DFT results

## TaVN2 (P4/mmm), at 5 GPa
r2SCAN+rVV10 results
electronic DOS in a window of about ±0.2 eV centered on the Fermi energy: 0.686 states/eV per atom
⟨v_F⟩: 4.944 10⁵ m/s

## FeIr2Ni (P4/mmm)
r2SCAN results
remark: not the ground state
electronic DOS in a window of about ±0.2 eV centered on the Fermi energy: 0.860 states/eV per atom
⟨v_F⟩: 3.574 10⁵ m/s
spin polarisation in the vicinity of the Fermi level: 44.76 %
maximum local spin moment: 3.231 Bohr magnetons

## Hf2Ti2VN5 (I4/mmm), -1% biaxial strain in the (001) plane
PBE results
electronic DOS in a window of about ±0.2 eV centered on the Fermi energy: 0.463 states/eV per atom

## C54 titanium disilicide (Fddd), +2% uniaxial strain along [001]
MS2 results
electronic DOS in a window of about ±0.2 eV centered on the Fermi energy: 0.369 states/eV per atom

## LaGa2 (P6/mmm)
RPBE results
electronic DOS in a window of about ±0.2 eV centered on the Fermi energy: 0.528 states/eV per atom
⟨v_F⟩: 4.863 10⁵ m/s

## VMoS2 (P-3m1)
PBEsol results
electronic DOS in a window of about ±0.2 eV centered on the Fermi energy: 0.744 states/eV per atom
⟨v_F⟩: 4.398 10⁵ m/s

## high-temperature cubic Ni3Sn
SCAN results
electronic DOS in a window of about ±0.2 eV centered on the Fermi energy: 0.672 states/eV per atom
⟨v_F⟩: 4.887 10⁵ m/s

## TaVS5 (Pm), at 3 GPa
PBE results
electronic DOS in a window of about ±0.2 eV centered on the Fermi energy: 0.446 states/eV per atom
maximum local spin moment: 0.000 Bohr magnetons

## PbSi2CGe2 (P3m1)
r2SCAN results
electronic DOS in a window of about ±0.2 eV centered on the Fermi energy: 0.261 states/eV per atom

## NiAgCu4Al2 (R3m), -0.8% uniaxial strain along [11-20]
PBE results
electronic DOS in a window of about ±0.2 eV centered on the Fermi energy: 0.316 states/eV per atom
energy relative to the unstrained structure: 0.172 meV atom⁻¹
uniaxial stress σ (positive in tension): -0.181 GPa

## FeVSe2Te2, nanosheet, on the lattice of FeVS2Te2
PBEsol results
remark: doubtful
electronic DOS in a window of about ±0.2 eV centered on the Fermi energy: 0.401 states/eV per atom

## HAsTe3 (R-3)
r2SCAN results
electronic DOS in a window of about ±0.2 eV centered on the Fermi energy: 0.461 states/eV per atom

## AuNiPdSn (P3m1), -2.4% biaxial strain in the (11-20) plane
PBEsol results
electronic DOS in a window of about ±0.2 eV centered on the Fermi energy: 0.508 states/eV per atom
⟨v_F⟩: 4.737 10⁵ m/s
energy relative to the unstrained structure: 6.352 meV atom⁻¹
half-trace of the in-plane stress tensor (compression negative): -2.554 GPa

## MoWN2 (P-6m2), +2% biaxial strain in the (0001) plane
PBE results
electronic DOS in a window of about ±0.2 eV centered on the Fermi energy: 0.544 states/eV per atom

## HfZr2Ga (Fm-3m)
r2SCAN+rVV10 results
electronic DOS in a window of about ±0.2 eV centered on the Fermi energy: 1.318 states/eV per atom
⟨v_F⟩: 2.544 10⁵ m/s

## hexagonal close-packed iridium, -1% biaxial strain in the (0001) plane
AM05+SOC results
electronic DOS in a window of about ±0.2 eV centered on the Fermi energy: 1.150 states/eV per atom